First-principles data

At the r2SCAN+D3(BJ)-ATM level, C₆H₂B₂Cl₂O₄ (space group P1̄, no. 2) (at a pressure of 2 GPa) (remark: doubtful) shows a direction-averaged hole mass m_h (harmonic mean) of 1.496 m_e.

At the GLLB-SC level, CuScS₂ (space group R3̄m, no. 166) shows a direction-averaged hole mass m_h (harmonic mean) of 0.554 m_e.

According to AK13, ZrPbO₃ (space group Amm2, no. 38) (-0.75% [001] uniaxial strain) has a direction-averaged hole mass m_h (harmonic mean) of 0.763 m_e.

At the GGA-PBEsol level, ilmenite-type ZnSiO3 (space group R-3) (+2% biaxial strain in the (10-10) plane, other dimensions held) (remark: doubtful) shows a direction-averaged hole mass m_h (harmonic mean) of 2.014 m_e.

At the TPSS level, 15R-ZnS (space group R3m) (+1.5% biaxial strain in the (0001) plane) shows a direction-averaged hole mass m_h (harmonic mean) of 0.419 m_e. As measured, unstrained ZnS (wurtzite, P63mc) has a hole mass of 0.6 m_e.

At the GGA-PBEsol level, Cu2Bi2HfO4SeS (space group Cmcm) (remark: doubtful) shows a direction-averaged hole mass m_h (harmonic mean) of 0.677 m_e.

According to r2SCAN+D3(BJ), Al4Ge4Te3S (space group Pm) (on the lattice of Ga4Ge4Te3S) has a direction-averaged hole mass m_h (harmonic mean) of 0.395 m_e.

According to vdW-DF-C09, Cd₂GeO₄ (space group I4/mmm, no. 139) (remark: doubtful) has a direction-averaged hole mass m_h (harmonic mean) of 2.672 m_e.